Calculated properties

PBE0@PBE run on α-CdSO4, +3% biaxial strain parallel to (001) finished: calculated smallest direct gap = 5.603 eV